Computed values

| compound | space group | system | functional | result |
|---|---|---|---|---|
| Pd8Al | I4/mmm | - | DFT (r2SCAN) | cell length a 8.279 Å; unit cell dimension c 3.875 Å; density ρ 10.98 g/cc; mean distance to the closest neighbouring atom 2.718 Å |
| W3VS6Se2 | P3m1 | at 1 GPa | r2SCAN+D3(BJ) | cell length a 3.191 Å; unit cell dimension c 24.60 Å; density ρ 7.295 g/cc; mean distance to the closest neighbouring atom 2.408 Å; minimum first-shell distance around S 2.332 Å; d_max from S to its first coordination shell 2.409 Å |